DFT results

At the PBEsol level, Lu5Rh3 (space group P63/mcm) shows a density of states within about 0.4 eV of the Fermi level of 0.671 states/eV per atom.
At the rVV10 level, a 2D form of BiSb₅SeTe₈ (space group Cm, #8) (1 layer) (remark: doubtful) shows an electron affinity of 4.57 eV.
At the r2SCAN level, In2AsSb (space group I-42d) shows a shear modulus (Hill average) of 25.24 GPa, a Young's modulus (Hill average) of 64.75 GPa, an elastic constant C11 of 72.17 GPa, an elastic constant C12 of 38.42 GPa, an elastic constant C13 of 38.71 GPa and an elastic constant C33 of 71.48 GPa.
According to r2SCAN, a 2D form of TiSbSe₄ has a density of states within about 0.4 eV of the Fermi level of 0.305 states/eV per atom.
According to HSE06, the Ag₂MnCr₂S₆ (010) surface (space group C2/m, #12) (10.2 Å film) has an electron affinity of 4.75 eV.
According to HSE06, the MgLa₂ (001) surface (space group Cmcm, #63) (14.3 Å film) (remark: doubtful: it includes the strain energy of another functional's geometry) has a surface energy of 0.78 J/m2.
According to r2SCAN, the (11-20) surface of TaVB4 (space group P6/mmm) (7.6 Å film) has a calculated band gap of 0.00 eV.
At the HSE06 level, La₂GaTe (space group Cmcm, #63) shows a calculated band gap of 0.00 eV.